{"formula": "NbTaV2O8", "sg": "Pm", "xc": "DFT (PBE)", "remark": "doubtful: the cell and its end members may not have kept one structure", "energy of mixing from NbV3O8 and NbTa3O8 in the P2/m structure [meV/atom]": -65.73}